Computed values

Crystal	Space group	System	Theory	Remark	Specific surface energy [J m⁻²]
NiPTi(112) slab	Pnma	non-spin-polarized	r2SCAN meta-GGA	-	1.9
Mn3Al	P63/mmc	(11-21) surface	r2SCAN meta-GGA	-	1.8
Pd2V(101) slab	Immm	-	r2SCAN meta-GGA	-	1.8
Cu2RhIrRe2S8	I-4	(105) surface	r2SCAN meta-GGA	perhaps lowered by a distortion	1.0
c-sodium tetraselenophosphate(100) slab	-	-	r2SCAN meta-GGA	-	0.3
Co3Pd12ScTi4(001) slab	P4mm	-	r2SCAN meta-GGA	-	1.9
CoMo(013) slab	P2_1/m	-	r2SCAN meta-GGA	-	2.8
Mn3Pd	Pm-3n	(310) surface	r2SCAN meta-GGA	-	1.7
cadmium polonide(201) slab	P4_2/mnm	-	r2SCAN meta-GGA	perhaps lowered by a distortion	0.2
Ga2O3	C2/m	(10-1) surface	r2SCAN meta-GGA	-	0.5
MgPbRb6S12Sc4(221) slab	P-1	-	r2SCAN meta-GGA	-	0.3
Fe6MnSi(111) slab	Cmmm	-	r2SCAN meta-GGA	-	2.4
Cr4La4O11(12-1) slab	Pm	-	r2SCAN+U	-	1.3
C5Re4Ta(151) slab	Amm2	-	r2SCAN meta-GGA	-	3.3
NbNiSi(111) slab	Cmcm	-	r2SCAN meta-GGA	-	2.6
InMg(130) slab	I4_1/a	-	r2SCAN meta-GGA	-	0.5